Calculations on In_Si in Si (elemental silicon) (charge 0, spin 1/2, about Cs symmetry, nucleus: Si with 4 Si at 2.34 to 2.36 Å, 6.16 Å from the atom with the most spin) with PBEsol on HSE06 geometries (remark: the cell is far too small for this state) yield an atomic spin population (Voronoi partitioning) of 0.015 electrons.